First-principles data

compound & case & method & remark & vacancy formation energy (relative to O2 at 0 K, uncorrected) [eV] \\
\hline
short-circuited Rh/o-Hf$_{0.5}$Zr$_{0.5}$O$_2$/Rh heterostructure (polar Pca2_1 phase, all layers (111)-oriented) & 6 cation planes thick, ordered alloy, fcc Rh strained to fit the film, abrupt single-domain model, polarization counted from cubic fluorite, polarized from bottom to top, with one O vacancy in the outermost layer at the top interface, one per 45 Å², neutral cell & PBEsol on r²SCAN+rVV10 geometries & not checked against measurements & 3.30 \\